Calculated properties

We ran PBE+D3(BJ) on ScVTe4 [P-6m2] and found that its ρ is 6.428 g/cm³, its nearest-neighbor distance averaged over all atoms is 2.804 Å, its a-axis lattice constant is 3.609 Å, its lattice constant c is 13.88 Å and its average distance from the Sc site to its 6 nearest neighbors is 2.902 Å. We ran PBEsol on hexagonal HgLa3 [P63/mmc, No. 194] and found that its DOS near E_F (about ±0.2 eV) is 1.301 states/eV per atom. When orthorhombic CuCoFe2 [Cmcm, No. 63] is calculated with PBEsol, the computed E_gap is 0.00 eV. We ran r2SCAN on NiCo2Si6 [P-3m1] and found that its E_form is -0.43 eV per atom. We ran HSE06@PBE on hexagonal CdHgS2 [P63mc, No. 186] (fixed HgZnS2 cell) and found that its computed direct gap E_g,dir is 1.355 eV. When orthorhombic In4PAsSb2 [Aem2, No. 39] is calculated with SevenNet-0 (machine-learned potential), the volume per atom is 32.0 Å3/atom. We ran MACE-MPA-0 (machine-learned potential) on rhombohedral AlInSrO4 [R3m, No. 160] and found that its frequency of the lowest Γ-point optical mode (negative values denote imaginary frequencies) is 66.92 cm^-1. We ran r2SCAN on monoclinic CrFe2CoO6 [C2/m, No. 12] and found that its highest spin magnetic moment among all atomic sites is 4.020 μ_B. When monoclinic PtSnSe4 [C2/m, No. 12] (-1.2% (100) biaxial strain) is calculated with PBE+D3(BJ), the volume per atom is 22.9 Å3/atom. We ran PBE on tetragonal Mg3Li2As2Se [P4/mmm, No. 123] and found that its a-axis lattice constant is 3.904 Å, its lattice constant c is 9.950 Å, its ρ is 3.455 g/cm³ and its nearest-neighbor distance averaged over all atoms is 2.682 Å. We ran PBE+U on orthorhombic MnCrBaO4 [Pmn21, No. 31] and found that its highest spin magnetic moment among all atomic sites is 3.850 μ_B. We ran LDA on hexagonal RuMoNb2Ta2N6 [P-6, No. 174] and found that its DOS near E_F (about ±0.4 eV) is 0.557 states/eV per atom.